Calculated properties

| Compound | Space group | Theory | Result |
|---|---|---|---|
| Ni3V2O8 | Cmce | r2SCAN+rVV10 | total magnetic moment per atom 0.46 μ_B/atom |
| CsCl-type RuSi | Pm-3m | DFT (PBEsol) | V/N 12.4 Å³ per atom |